Computed values

formula & space group & theory & result \\
\hline
NiTi$_6$SbH & No. 25 & r2SCAN & highest Γ-point phonon frequency without LO–TO splitting 1519 cm^-1; frequency of the lowest-lying optical mode 101 cm^-1; in-phase vibration frequency of H and its periodic replicas 1303 cm^-1 \\
ZrRuAs & P-62m & PBEsol & mass per unit volume 9.21 g/cm^3; N(E$_F$) 0.79 per eV per atom \\
Sr$_2$ZrC$_4$N$_8$ & No. 53 & r2SCAN & highest Γ-point phonon frequency without LO–TO splitting 2234 cm^-1; ν of the strongest IR band within 1800–2500 cm⁻¹ 2039 cm^-1; relative contribution of the most intense infrared peak in the range 1800–2500 cm⁻¹ to the total intensity of the whole spectrum 29 %; IR intensity of the strongest mode between 1800 and 2500 cm⁻¹ 8336 km/mol per formula unit; summed intensity of all IR-active modes within 1800–2500 cm⁻¹ per unit volume 86.80 km/mol per Å³ \\
Ge$_2$SiO$_7$B & No. 1 & a fit to the RPA's screening (on r2SCAN's bands) & inverse range of the dielectric screening 1.33 Å⁻¹ \\
BaThN2 & P63/mmc & r2SCAN & static ε$_r$ 67 \\
CsClO$_2$ & No. 63 & r2SCAN & mass per unit volume 3.60 g/cm^3; formation energy with respect to competing phases 358 meV per atom; crystal binding energy relative to isolated atoms 2.70 eV per atom \\
GeK2S4Zn & #134 & r2SCAN+rVV10 & formation energy with respect to competing phases 43 meV per atom \\
HgAg$_2$SI$_2$ & No. 36 & r2SCAN+rVV10 & magnetic moment 0.0 μ_B/atom \\
KReO4 & I41/a & r2SCAN & clamped-ion permittivity ε$_∞$ computed with the r2SCAN functional 2.64 \\
tellurium tetrachloride (TeCl$_4$) & No. 92 & DD-r2SCANH with spin-orbit coupling & DD-r2SCANH minimum direct gap minus fundamental gap 0.05 eV \\
ScYK$_2$O$_4$ & No. 12 & r2SCAN & magnetic moment 0.0 μ_B/atom \\
lithium hydroxide (LiOH) & No. 198 & r2SCAN+rVV10 & magnetic moment 0.0 μ_B/atom \\
Mo$_3$ScB$_4$ & No. 25 & r2SCAN & formation energy with respect to competing phases 28 meV per atom; N(E$_F$) 0.25 per eV per atom \\
LiBiSb2 & P4/mmm & PBEsol & E$_f$ -0.2 eV per atom \\
ZnTi$_3$N & No. 63 & r2SCAN & ħω_p (r²SCAN) 3.25 eV; r2SCAN square-wire resistivity ρ (w = 8 nm, T = 300 K) 29.1 uOhm cm; phonon-limited electrical resistivity at 77 K from the Ziman formula 4.48 uOhm cm; r2SCAN phonon-limited TCR at 300 K 0.401 % per K; τ$_{Drude}$ (300 K, r2SCAN) 10.5 fs; resistivity ratio of the least conductive to the most conductive direction at the r2SCAN level 5.92 \\
potassium hexafluoronickelate(IV) (K$_2$NiF$_6$) & No. 225 & r2SCAN & ε$_{inf}$ 2.35 \\